Computed values

PBEsol gives Al6Co5Pt [No. 65] a longitudinal wave speed c_L in a polycrystal of 6.194 km/s, a shear sound speed (polycrystalline) of 3.156 km/s and an elastic Debye temperature θ_D of 462.4 K.
PBEsol predicts that GaIr7 [No. 225] has a longitudinal wave speed c_L in a polycrystal of 5.374 km/s, a shear sound speed (polycrystalline) of 3.020 km/s and an elastic Debye temperature θ_D of 414.8 K.